DD-PBE0 on HSE06 geometries run on HfSiO4 in I41/amd, P on Si's site next to Ti on Hf's site, charge -3, spin 1, about C1 symmetry, nucleus: Ti with 7 O at 2.10 to 2.44 Å, part of the defect and with the most spin (remark: transition-metal guests' couplings missed their lab check; much of the isotropic part may be the PAW potential's error; the orbital term is left out, and may be large) finished: isotropic HFCC of titanium-47 = 41.6 MHz
DD-PBE0 on HSE06 geometries run on rutile titanium(IV) oxide in P4₂/mnm, substitutional Zn on the Ti site (Zn_Ti), charge -1, spin 1/2, about Cs symmetry, nucleus: Ti with 6 O at 1.85 to 2.09 Å, 2.09 Å from the atom with the most spin (remark: this charge is never the stable one) finished: isotropic HFCC of titanium-47 = 2.78 MHz, ⁴⁷Ti anisotropic hyperfine coupling b (A∥ = a + 2b) = -0.21 MHz, ⁴⁷Ti quadrupolar coupling constant = -10.9 MHz, Voronoi atomic spin population ρ = -0.025 electrons
r2SCAN on HSE06 geometries run on beta-trisilicon tetranitride in P6₃/m, Si-Ti pair (Si_N–Ti_Si), charge +2, spin 3/2, on the N site with 3 Si at a mean 1.74 Å, about Cs symmetry, nucleus: Ti with 5 N at 2.34 to 2.75 Å and 3 Si at 2.56 to 2.66 Å, part of the defect and with the most spin (remark: transition-metal guests' couplings missed their lab check; the ground state is unsure; much of the isotropic part may be the PAW potential's error; the orbital term is left out, and may be large; in a test radical the isotropic part was over 25% off the all-electron value) finished: isotropic HFCC of titanium-47 = -4.39 MHz
PBEsol on HSE06 geometries run on ordered Hf₀.₅Zr₀.₅O₂ in Pc, Al-Ti pair (Al_Zr–Ti_Hf), polar orthorhombic phase, Hf and Zr in alternate (001) planes, charge -2, spin 1/2, about C1 symmetry, nucleus: Ti with 6 O at 2.02 to 2.20 Å, part of the defect and with the most spin (remark: transition-metal guests' couplings missed their lab check; much of the isotropic part may be the PAW potential's error; the orbital term is left out, and may be large) finished: isotropic HFCC of titanium-47 = 30.7 MHz